Computed values

1. W3Ni2N (#213), (210) surface, non-spin-polarized: r2SCAN γ_surf 3.13 J/m²
2. RbCOF3 (#14), (10-2) surface: r²SCAN+rVV10 γ_surf 0.20 J/m²
3. LaAu2Zn3 (P6/mmm), (0001) surface: r2SCAN γ_surf 1.15 J/m²
4. YCo3 (#166), (10-11) surface: r2SCAN γ_surf 1.60 J/m²
5. Na4GaAl2Ge3O12Br (#9), (111) surface: r2SCAN (remark: may be polar) γ_surf 1.20 J/m²
6. ordered GeTe0.5Se0.5 (#6), (001) surface: r²SCAN+rVV10 γ_surf 0.33 J/m²
7. 1T-MoS2 (P-3m1), (0001) surface: r²SCAN+rVV10 γ_surf 0.22 J/m²
8. Mg3BN3 (#194), (10-10) surface: r2SCAN γ_surf 1.09 J/m²